First-principles data

LiTiPtTl (F-43m) was studied in MACE-MPA-0 (machine-learned potential), where its Hill-averaged shear modulus GH equals 49.96 GPa, its aggregate Young's modulus Y (VRH) equals 133.8 GPa, its c11 equals 171.9 GPa, its c12 equals 122.7 GPa, its c44 equals 80.01 GPa and its ν (Hill average) equals 0.340. NbCoGe (F4̄3m) was studied in OFR2, where its volume equals 15.0 Å³ per atom. Within r²SCAN+rVV10, RbK₂ReO₄ (I4̄) (-0.8% biaxial strain in the (001) plane) is found to have a volume of 18.7 Å³ per atom. Experimentally, unstrained KF (rocksalt, Fm-3m) has a band gap of 10.7 eV. KF (Fm-3m) (-1.6% biaxial strain in the (111) plane) was studied in SCAN, where its calculated bandgap energy equals 6.96 eV. NbRuAs (F4̄3m) (on the lattice of NbRuSb) was studied in HSE06, where its calculated bandgap energy equals 1.17 eV. Within r²SCAN+SOC, V₃Te (Pm3̄m) is found to have an average DOS within approximately ±0.2 eV of the Fermi level of 0.824 states/eV per atom and a mean Fermi velocity ⟨vF⟩ of 3.029 10⁵ m/s. ordered GeS₀.₅Te₁.₅ (Cm) was studied in HSE06+D3(BJ), where its calculated lowest direct band-gap energy E_dir equals 0.639 eV. Within N12-SX, KBaBi (F4̄3m) is found to have a calculated lowest direct band-gap energy E_dir of 1.738 eV. Sc₃S₄ (I4/mmm) (+1.6% biaxial strain in the (100) plane) was studied in PET-MAD-S 1.6 (machine-learned potential), where its volume equals 20.4 Å³ per atom. InGaAsSb (Pmm2) (-4.5% uniaxial strain along [100]) was studied in SG4, where its volume equals 27.7 Å³ per atom. Within MS0, PdAu₂Zn₂ (R3̄m) (at 3 GPa) is found to have an average DOS within approximately ±0.2 eV of the Fermi level of 0.202 states/eV per atom. Within HSE06, BeAg₂GeSe₄ (I4̄2m) is found to have a conduction-band effective mass of 0.14 mₑ. Within MEAM (force field), FeCo₄ (I4/m) (remark: without LO-TO splitting) is found to have a highest optical phonon frequency at Γ of 284 cm^-1. Within N12-SX, AgBSe₂ (Cc) (at 2 GPa) is found to have a calculated lowest direct band-gap energy E_dir of 1.756 eV. K₃RbAg₂Sb₂ (Pm) was studied in PBEsol, where its incompressibility equals 19 GPa. Cs2TeO4 (I-42m) was studied in HSE12s, where its calculated bandgap energy equals 5.23 eV.